First-principles data

Task: estimate the r²SCAN on HSE06 geometries result for Ca substituting for Y adjacent to F substituting for O in bixbyite yttrium oxide (+1 charge state, spin-1/2, at the Y site with 6 O neighbors at an average distance of 2.28 Å, near-C1 symmetry).
Answer: net spin on all the Ca atoms 0.00 electrons, net spin on all the F atoms 0.00 electrons, net spin on all the O atoms 1.03 electrons and net spin on all the Y atoms -0.03 electrons

Task: estimate the r²SCAN on HSE06 geometries result for Ca on Ga's site next to interstitial Li in wurtzite GaN in P63mc (charge +1, spin 1/2, about Cs symmetry).
Answer: net spin on all the Ca atoms 0.04 electrons, net spin on all the Ga atoms -0.02 electrons, net spin on all the Li atoms 0.00 electrons and net spin on all the N atoms 0.98 electrons